Ag in Fm-3m, F trapped at a vacancy, F next to 12 Ag / DFT (r2SCAN) (remark: it has a very soft mode at the vacancy, so its vibrations are rough) / imaginary vibrational energy ħω of F in the fixed host (lowest of three modes): 7 meV / imaginary vibrational energy ħω of F in the fixed host (middle of three modes): 7 meV / highest vibrational mode energy ħω of F (host atoms fixed): 8 meV